## amorphous SiO2 with 4.1 OH/nm², reaction O-H* + Hf(MeCp)2Me(OMe) → O-Hf(MeCp)2Me* + MeOH (Hf(MeCp)2Me(OMe) = methoxo(methyl)bis(methylcyclopentadienyl)hafnium), 10 Pa gas pressure, 1.45 nm² cell
transition-state theory on rev-vdW-DF2//r2SCAN+rVV10 results
remark: this method missed its lab check on sticking probabilities; one patch of a glass that a learned potential made; the reference surface relaxed to a lower form; the slab has a lower form
common logarithm of the forward reaction rate coefficient (per second, from the adsorbed state) at 250 °C: 3.9